Simulation summary

crystal	space group	case	method	remark	result
trigonal SnGe₅	P3m1	-	GGA-PBEsol	-	lowest zone-center optical phonon frequency (negative if imaginary) 44.02 1/cm
Bi3FeO	Pm-3m	-	LDA	not the ground state	lowest zone-center optical phonon frequency (negative if imaginary) -110.7 1/cm
monoclinic NaO₃	P2₁	-0.5% uniaxial strain along [001]	r²SCAN	-	lowest zone-center optical phonon frequency (negative if imaginary) 78.76 1/cm
Sn3C2Ge	Imm2	-	MACE-MPA-0 (machine-learned potential)	-	lowest zone-center optical phonon frequency (negative if imaginary) 79.53 1/cm
trigonal BaMgCu₂Si₂	P3̄m1	-	GGA-PBEsol	-	lowest zone-center optical phonon frequency (negative if imaginary) 87.51 1/cm; phonon-induced electrical resistivity parallel to the basal plane at 300 K 19.99 μΩ cm; phonon-limited resistivity along the c axis at 300 K 39.60 μΩ cm; λep 0.460; conduction-electron mean free path at 300 K 6.473 nm
trigonal SrFeIrSe₆	P312	-	GGA-PBEsol	-	lowest zone-center optical phonon frequency (negative if imaginary) -45.54 1/cm
ZnGeO3	Amm2	-	r²SCAN	-	lowest zone-center optical phonon frequency (negative if imaginary) 48.96 1/cm; average electronic part of the relative permittivity 3.106; direction-averaged n(0) 1.762
Au3Zn	P4/mmm	-	r²SCAN	-	lowest zone-center optical phonon frequency (negative if imaginary) 58.29 1/cm; phonon-induced electrical resistivity parallel to the basal plane at 300 K 7.110 μΩ cm; phonon-limited resistivity along the c axis at 300 K 7.923 μΩ cm; λep 0.439; conduction-electron mean free path at 300 K 12.93 nm
L12 Ni3Ge	Pm-3m	+1.6% uniaxial strain along [111]	GGA-PBEsol	-	lowest zone-center optical phonon frequency (negative if imaginary) 160.5 1/cm
monoclinic Pd₄AuSn	C2/m	+1.5% uniaxial strain along [001], other dimensions held	r²SCAN	-	lowest zone-center optical phonon frequency (negative if imaginary) 90.02 1/cm
cubic NiCuTe	F4̄3m	at 20 GPa	HSE	-	lowest zone-center optical phonon frequency (negative if imaginary) 164.2 1/cm
tetragonal Ga₂AlP₃	I4̄m2	+1.5% biaxial strain in the (001) plane	GGA-PBEsol	-	lowest zone-center optical phonon frequency (negative if imaginary) 98.77 1/cm; orientation-averaged phonon thermal conductivity at 300 K 41.56 W/(m K); κph(300 K) perpendicular to the c axis 45.58 W/(m K); isotopically pure lattice thermal conductivity κ_pure at 300 K, averaged over x, y and z 42.68 W/(m K)
tetragonal WPd₃	I4/mmm	-	EAM (force field)	-	lowest zone-center optical phonon frequency (negative if imaginary) 115.9 1/cm
B2 RuAl	Pm3̄m	-0.75% biaxial strain in the (110) plane	PET-MAD-S 1.6 (machine-learned potential)	-	lowest zone-center optical phonon frequency (negative if imaginary) 318.9 1/cm
cubic MgScPtAu	F4̄3m	-	r²SCAN	-	lowest zone-center optical phonon frequency (negative if imaginary) 66.69 1/cm; λep 0.480; conduction-electron mean free path at 300 K 7.454 nm
tetragonal CuIn₂AsTe₂	I4̄m2	-	r²SCAN	-	lowest zone-center optical phonon frequency (negative if imaginary) 44.03 1/cm